* Cd5S2SeTe2 (R3m), -0.75% uniaxial strain along [0001]: DFT-PBEsol strain energy 0.302 meV atom⁻¹, uniaxial tensile stress (negative in compression) -0.440 GPa
* BaGe (#63), uniaxially strained by -1% along [100]: PBE+D3(BJ) calculated band gap E_g 0.0 eV